Computed values

At the HSE06 level, the scandium-silicon pair (Sc_{Al}–Si_{Al}) in wurtzite AlN (space group P63mc) (ground-state configuration in each charge state) (remark: not checked against measurements) shows a minimum principal component of the elastic dipole tensor for q = 0 (positive = expansive) of 5.9 eV, an intermediate eigenvalue of the elastic dipole tensor in charge state 0 (positive for lattice expansion) of 7.4 eV and an elastic dipole tensor, max. principal value (q = 0, > 0 for expansion) of 9.4 eV.

According to HSE06, the fluorine-niobium pair (F_{O}–Nb_{Zr}) in monoclinic ZrO2 (ground-state configuration in each charge state) (remark: the supercell may bias an open shell's anisotropy; not checked against measurements) has a minimum principal component of the elastic dipole tensor for q = 0 (positive = expansive) of -1.4 eV, an intermediate eigenvalue of the elastic dipole tensor in charge state 0 (positive for lattice expansion) of 0.8 eV and an elastic dipole tensor, max. principal value (q = 0, > 0 for expansion) of 3.4 eV.

At the r²SCAN level, the arsenic-chlorine pair (As_{Si}–Cl_{C}) in 4H-SiC (space group P63mc) (ground-state configuration in each charge state) (remark: not checked against measurements) shows an algebraically smallest eigenvalue of Pij, the elastic dipole tensor, in the +2 charge state with EF at the valence-band edge (positive if the crystal expands) of 14.9 eV, a middle eigenvalue of the elastic dipole tensor, charge state +2, EF at the valence band maximum (positive for lattice expansion) of 23.6 eV and a P1 in the +2 charge state for EF = Ev (elastic dipole principal values ordered P1 ≥ P2 ≥ P3, positive for dilatation of the crystal) of 26.8 eV.

According to PBEsol, the chlorine-vacancy pair (Cl_{O}–V_{O}) in wurtzite BeO (ground-state configuration along the migration path) (remark: the pair may not be bound; a rival form or path lies close; not checked against measurements) has an algebraically smallest eigenvalue of Pij, the elastic dipole tensor, in the +3 charge state with EF at the valence-band edge (positive if the crystal expands) of 19.4 eV, a middle eigenvalue of the elastic dipole tensor, charge state +3, EF at the valence band maximum (positive for lattice expansion) of 19.6 eV and a P1 in the +3 charge state for EF = Ev (elastic dipole principal values ordered P1 ≥ P2 ≥ P3, positive for dilatation of the crystal) of 36.2 eV.

According to HSE06, the iron-hafnium pair (Fe_{Ga}–Hf_{Ga}) in beta-Ga2O3 (ground-state configuration in each charge state) (remark: the supercell may bias an open shell's anisotropy; not checked against measurements) has a minimum principal component of the elastic dipole tensor for q = 0 (positive = expansive) of 13.1 eV, an intermediate eigenvalue of the elastic dipole tensor in charge state 0 (positive for lattice expansion) of 14.3 eV and an elastic dipole tensor, max. principal value (q = 0, > 0 for expansion) of 15.6 eV.

At the HSE06 level, the magnesium-silicon pair (Mg_{Al}–Si_{Al}) in θ-Al2O3 (space group C2/m) (ground-state configuration in each charge state) (remark: not checked against measurements) shows a minimum principal component of the elastic dipole tensor for q = 0 (positive = expansive) of 0.5 eV, an intermediate eigenvalue of the elastic dipole tensor in charge state 0 (positive for lattice expansion) of 4.8 eV and an elastic dipole tensor, max. principal value (q = 0, > 0 for expansion) of 5.8 eV.

According to HSE06, the tin-vacancy pair (Sn_{Zn}–V_{Zn}) in wurtzite ZnO (space group P63mc) (ground-state configuration in each charge state) (remark: not checked against measurements) has an algebraically smallest eigenvalue of Pij, the elastic dipole tensor, in the +1 charge state with EF at the valence-band edge (positive if the crystal expands) of 4.3 eV, a middle eigenvalue of the elastic dipole tensor, charge state +1, EF at the valence band maximum (positive for lattice expansion) of 12.5 eV and a P1 in the +1 charge state for EF = Ev (elastic dipole principal values ordered P1 ≥ P2 ≥ P3, positive for dilatation of the crystal) of 12.7 eV.

According to HSE06, Fe on Si's site in β-Si3N4 (space group P63/m) (in its lowest form at each charge) (remark: the spin is unsure; the supercell may bias an open shell's anisotropy; not checked against measurements) has a minimum principal component of the elastic dipole tensor for q = 0 (positive = expansive) of 10.0 eV, an intermediate eigenvalue of the elastic dipole tensor in charge state 0 (positive for lattice expansion) of 10.5 eV and an elastic dipole tensor, max. principal value (q = 0, > 0 for expansion) of 15.4 eV.

According to DD-r2SCAN, the magnesium-magnesium pair (Mg_{In}–Mg_{In}) in bixbyite In2O3 (ground-state configuration in each charge state) (remark: not checked against measurements) has a minimum principal component of the elastic dipole tensor for q = 0 (positive = expansive) of -13.1 eV, an intermediate eigenvalue of the elastic dipole tensor in charge state 0 (positive for lattice expansion) of -8.1 eV and an elastic dipole tensor, max. principal value (q = 0, > 0 for expansion) of -4.3 eV.

At the DD-r2SCAN level, the cadmium-hydrogen pair (Cd_{Ga}–H_{i}) in cubic GaP (ground-state configuration in each charge state) (remark: the pair may not be bound; not checked against measurements) shows an algebraically smallest eigenvalue of Pij, the elastic dipole tensor, in the -2 charge state with EF at the valence-band edge (positive if the crystal expands) of 5.7 eV, a middle eigenvalue of the elastic dipole tensor, charge state -2, EF at the valence band maximum (positive for lattice expansion) of 7.7 eV and a P1 in the -2 charge state for EF = Ev (elastic dipole principal values ordered P1 ≥ P2 ≥ P3, positive for dilatation of the crystal) of 8.0 eV.

At the PBEsol level, interstitial lanthanum (La_{i}) in bixbyite Sc2O3 (ground-state configuration along the migration path) (remark: a rival form or path lies close; not checked against measurements) shows an algebraically smallest eigenvalue of Pij, the elastic dipole tensor, in the +3 charge state with EF at the valence-band edge (positive if the crystal expands) of 20.6 eV, a middle eigenvalue of the elastic dipole tensor, charge state +3, EF at the valence band maximum (positive for lattice expansion) of 23.0 eV and a P1 in the +3 charge state for EF = Ev (elastic dipole principal values ordered P1 ≥ P2 ≥ P3, positive for dilatation of the crystal) of 23.0 eV.

According to DD-r2SCAN, the carbon-potassium pair (C_{O}–K_{i}) in α-quartz SiO2 (ground-state configuration in each charge state) (remark: the supercell may bias an open shell's anisotropy; depends on the cell's size; not checked against measurements) has an algebraically smallest eigenvalue of Pij, the elastic dipole tensor, in the +1 charge state with EF at the valence-band edge (positive if the crystal expands) of 4.6 eV, a middle eigenvalue of the elastic dipole tensor, charge state +1, EF at the valence band maximum (positive for lattice expansion) of 8.7 eV and a P1 in the +1 charge state for EF = Ev (elastic dipole principal values ordered P1 ≥ P2 ≥ P3, positive for dilatation of the crystal) of 14.7 eV.

According to HSE06, the gallium-hydrogen pair (Ga_{Mg}–H_{i}) in rocksalt MgO (ground-state configuration in each charge state) (remark: not checked against measurements) has a minimum principal component of the elastic dipole tensor for q = 0 (positive = expansive) of 7.9 eV, an intermediate eigenvalue of the elastic dipole tensor in charge state 0 (positive for lattice expansion) of 14.5 eV and an elastic dipole tensor, max. principal value (q = 0, > 0 for expansion) of 14.5 eV.

At the r²SCAN level, the calcium-hydrogen pair (Ca_{Y}–H_{i}) in cubic Y2O3 (space group Ia-3) (ground-state configuration in each charge state) (remark: not checked against measurements) shows a minimum principal component of the elastic dipole tensor for q = 0 (positive = expansive) of 1.6 eV, an intermediate eigenvalue of the elastic dipole tensor in charge state 0 (positive for lattice expansion) of 3.5 eV and an elastic dipole tensor, max. principal value (q = 0, > 0 for expansion) of 6.0 eV.

At the r²SCAN level, the silicon-vacancy pair (Si_{Hf}–V_{Hf}) in zircon-type HfSiO4 (ground-state configuration in each charge state) (remark: not checked against measurements) shows an algebraically smallest eigenvalue of Pij, the elastic dipole tensor, in the -2 charge state with EF at the valence-band edge (positive if the crystal expands) of 2.0 eV, a middle eigenvalue of the elastic dipole tensor, charge state -2, EF at the valence band maximum (positive for lattice expansion) of 11.6 eV and a P1 in the -2 charge state for EF = Ev (elastic dipole principal values ordered P1 ≥ P2 ≥ P3, positive for dilatation of the crystal) of 24.9 eV.

At the r²SCAN level, the antimony-selenium pair (Sb_{Si}–Se_{Si}) in Si-I (ground-state configuration in each charge state) shows an algebraically smallest eigenvalue of Pij, the elastic dipole tensor, in the +1 charge state with EF at the valence-band edge (positive if the crystal expands) of 6.4 eV, a middle eigenvalue of the elastic dipole tensor, charge state +1, EF at the valence band maximum (positive for lattice expansion) of 6.4 eV and a P1 in the +1 charge state for EF = Ev (elastic dipole principal values ordered P1 ≥ P2 ≥ P3, positive for dilatation of the crystal) of 16.9 eV.

According to HSEsol, the hafnium-strontium pair (Hf_{Al}–Sr_{La}) in rhombohedral perovskite AlLaO3 (ground-state configuration in each charge state) (remark: rough, as the host's stress is far from linear; not checked against measurements) has a minimum principal component of the elastic dipole tensor for q = 0 (positive = expansive) of 19.2 eV, an intermediate eigenvalue of the elastic dipole tensor in charge state 0 (positive for lattice expansion) of 20.3 eV and an elastic dipole tensor, max. principal value (q = 0, > 0 for expansion) of 21.5 eV.

At the HSE06 level, the lanthanum-magnesium pair (La_{Hf}–Mg_{Hf}) in polar orthorhombic HfO2 (space group Pca21) (ground-state configuration in each charge state) (remark: the pair may not be bound; not checked against measurements) shows an algebraically smallest eigenvalue of Pij, the elastic dipole tensor, in the -3 charge state with EF at the valence-band edge (positive if the crystal expands) of 13.1 eV, a middle eigenvalue of the elastic dipole tensor, charge state -3, EF at the valence band maximum (positive for lattice expansion) of 24.6 eV and a P1 in the -3 charge state for EF = Ev (elastic dipole principal values ordered P1 ≥ P2 ≥ P3, positive for dilatation of the crystal) of 31.6 eV.

At the PBEsol level, Ga on Co's site next to a vacancy of Co in hcp Co (space group P63/mmc) (in the lowest form on its migration path) (remark: a rival form or path lies close; the same calculation in RPBE missed its lab check) shows a P_min, lowest principal value of the elastic dipole tensor Pij (P > 0 for expansion) of -3.1 eV, an intermediate eigenvalue of the elastic dipole tensor (positive for lattice expansion) of -1.9 eV and a largest principal value of the elastic dipole tensor (positive for lattice expansion) of -1.0 eV.

At the r²SCAN level, interstitial chromium (Cr_{i}) in cubic BN (ground-state configuration along the migration path) (remark: not checked against measurements) shows a minimum principal component of the elastic dipole tensor for q = 0 (positive = expansive) of 23.8 eV, an intermediate eigenvalue of the elastic dipole tensor in charge state 0 (positive for lattice expansion) of 39.5 eV and an elastic dipole tensor, max. principal value (q = 0, > 0 for expansion) of 62.2 eV.

At the r²SCAN level, Cd on Ga's site next to interstitial Be in wurtzite GaN (space group P63mc) (in its lowest form at each charge) (remark: not checked against measurements) shows an algebraically smallest eigenvalue of Pij, the elastic dipole tensor, in the +1 charge state with EF at the valence-band edge (positive if the crystal expands) of 15.9 eV, a middle eigenvalue of the elastic dipole tensor, charge state +1, EF at the valence band maximum (positive for lattice expansion) of 18.9 eV and a P1 in the +1 charge state for EF = Ev (elastic dipole principal values ordered P1 ≥ P2 ≥ P3, positive for dilatation of the crystal) of 19.4 eV.

According to r²SCAN, Zn on Ga's site next to a vacancy of As in zinc-blende GaAs (space group F-43m) (in its lowest form at each charge) has a minimum principal component of the elastic dipole tensor for q = 0 (positive = expansive) of -10.8 eV, an intermediate eigenvalue of the elastic dipole tensor in charge state 0 (positive for lattice expansion) of -2.3 eV and an elastic dipole tensor, max. principal value (q = 0, > 0 for expansion) of -0.9 eV.

At the HSE06 level, the antimony-zinc pair (Sb_{Sn}–Zn_{Sn}) in tetragonal rutile SnO2 (ground-state configuration in each charge state) (remark: not checked against measurements) shows an algebraically smallest eigenvalue of Pij, the elastic dipole tensor, in the -1 charge state with EF at the valence-band edge (positive if the crystal expands) of -3.3 eV, a middle eigenvalue of the elastic dipole tensor, charge state -1, EF at the valence band maximum (positive for lattice expansion) of -1.3 eV and a P1 in the -1 charge state for EF = Ev (elastic dipole principal values ordered P1 ≥ P2 ≥ P3, positive for dilatation of the crystal) of -1.3 eV.

At the HSE06 level, La on Hf's site next to N on O's site in HfZrO4 (space group Pc) (an ordered alloy, in its lowest form at each charge) (remark: not checked against measurements) shows a minimum principal component of the elastic dipole tensor for q = 0 (positive = expansive) of 13.5 eV, an intermediate eigenvalue of the elastic dipole tensor in charge state 0 (positive for lattice expansion) of 15.9 eV and an elastic dipole tensor, max. principal value (q = 0, > 0 for expansion) of 28.7 eV.